Computed values

the gas-phase dissociative ionization e⁻ + Nb(NEt2) → Nb⁺ + NEt2 + 2 e⁻ was studied in ωB97M-V//ωB97X-D3(BJ) (remark: not checked against measurements; unsure, as CCSD(T) disagrees; an atom's spin-orbit lowering may be too small), where its thermochemical onset at 0 K equals 9.87 eV.

the formation of the N⁺/CCl⁻ ion pair in electron collisions with free ClCN molecules (parent molecule: cyanogen chloride) was studied in PBE0-D3(BJ)//ωB97X-D3(BJ) (remark: not checked against measurements), where its thermochemical onset at 0 K equals 21.31 eV.